First-principles data

Ca3Pd2Au intermetallic, film with its surfaces parallel to the (110) planes, about 7 Å thick, with Cu for the outermost Au by DFT (r2SCAN) → theoretical energy band gap 0.00 eV
HfPt2Au (space group P4/mmm) by hybrid DFT (HSE06) → theoretical energy band gap 0.00 eV
Zr4GeC2As(11-20) slab (space group P-6m2), 5.0 Å film by HSE03 → theoretical energy band gap 0.00 eV
Cs3H2F (space group Immm) by SCAN+rVV10 → theoretical energy band gap 3.04 eV
Sc2InN (space group Cmcm), (001) surface, 6.7 Å film by hybrid DFT (HSE06) → theoretical energy band gap 0.00 eV
Ga3B2NP4 (space group R3m), (11-20) surface, 3.4 Å film by DFT (PBEsol) → theoretical energy band gap 1.79 eV
Co2AgCu2Al5 intermetallic (space group Cm) by HSE12s → theoretical energy band gap 0.00 eV
MgCdSe2 (space group I-42d) by PBEsol+D3(BJ) → theoretical energy band gap 1.43 eV
SrMg5TeSe5 (space group P1) by evGW0@r2SCAN → theoretical energy band gap 3.13 eV
lithium uranium oxide (LiUO3) (space group R3c) by hybrid DFT (HSE06) → theoretical energy band gap 3.41 eV
ordered W0.4Mo0.6Se2 (space group Cm) by r2SCAN+D3(BJ) → theoretical energy band gap 1.06 eV; vs experimental value: W0.4Mo0.6Se2 (alloy, P63/mmc): smallest direct gap 1.55 eV (single crystal, 300 K, A exciton transition energy, exciton binding not added, piezoreflectance)
Sc3Zr intermetallic, film with its surfaces parallel to the (0001) planes, about 8 Å thick by HSE12s → theoretical energy band gap 0.00 eV